DFT results

reaction Ir(CH2CHCHCH2)(Cp)* + O* → Ir(CH2CHCHCH)(Cp)* + OH* on Ir(100) by optB88-vdW//rev-vdW-DF2 (remark: this method puts whole depositions too far uphill) -> reaction energy for separately adsorbed reactants and products -3.75 eV